First-principles data

We ran DFT (PBEsol) on the (110) facet of B3 magnesium selenide (12.6 Å slab) and found that its VBM depth below vacuum is 6.31 eV.
We ran r²SCAN+SOC on a neutral V_N center (next to 3 Hf, 2 Ti and 1 Zr) in Hf2ZrTi2N5 (C2/m) (pure-element reservoirs, 30-atom supercell) (remark: doubtful: it includes the strain energy of another functional's geometry) and found that its energy of formation is 3.53 eV.
Experiment gives undoped HfSiO4 (amorphous) a band gap of 6.0 eV. We ran DFT (PBEsol) on a P_O center (next to 1 Si) in HfSiO4 (hafnium orthosilicate) (Cmmm) (doped with 25% phosphorus) (remark: doubtful: the moment doesn't fit the electron count, so bands are partly filled on this k-mesh) and found that its theoretical largest energy gap near the Fermi level is 0.366 eV and its theoretical gap between the highest occupied and lowest unoccupied levels is 0.000 eV.
We ran DFT (PBEsol) on Ti2Cr6CN3 (C2) and found that its excess enthalpy over a mechanical mixture of C222 Ti8CN3 and C222 Cr8CN3 is 1.196 meV per atom.
When the (11-20) facet of In3NAs2 (P3m1) (4.0 Å slab) is calculated with DFT-LDA, the theoretical smallest valence-to-conduction band gap at the same k-point is 1.484 eV.
When TiN (titanium mononitride) (I4/mmm) ((001) biaxial strain, ε_∥ = +3%) is calculated with DFT (PBE), the cell parameter a is 3.093 Å and the c-axis length is 4.199 Å.
When an As_Se center in ordered SnS1.5Se0.5 (Ima2) (1/4 substitution) is calculated with HSE06 hybrid DFT (remark: doubtful: the step to a band edge, which was taken from another method's bands, may not hold here), the theoretical gap between the highest occupied and lowest unoccupied levels is 0.000 eV.
When a sheet of Sb8Se6Te3S3 is calculated with PBEsol+D3(BJ) (remark: doubtful), the electron affinity χ is 4.17 eV.
When Ge2SiN4 (P21/m) is calculated with MACE-MPA-0 (machine-learned potential), the E_f is -0.46 eV per atom.
When a neutral W vacancy in 2H-WSe2 (P63/mmc) (24-atom cell) is calculated with HSE06 hybrid DFT (remark: doubtful: the moment doesn't fit the electron count, so bands are partly filled on this k-mesh), the theoretical gap between the highest occupied and lowest unoccupied levels is 0.000 eV, the total magnetic moment per cell is 1.5 μB and the maximum site-projected spin moment is 0.135 μB.
When the (10-10) surface of wurtzite ZnO (P63mc) (8.4 Å film) is calculated with PET-OMAD-S+D3(BJ) (machine-learned potential), the surface energy γ is 1.30 J/m2.
We ran DFT (PBEsol) on KNaMn2Fe2As4 (Cmm2) and found that its cell volume per atom is 18.3 Å3/atom.